Computed values

amorphous phase of InGaZnO4 (270 K/ps quench), Zn atom (bonded to 4 O at 1.92 to 2.15 Å), undefected host, quenched structure no. 7
functional: LAK on r2SCAN geometries
remark: such values missed their lab check; a learned potential made the glass
⁶⁷Zn NQCC (C_Q): 30.7 MHz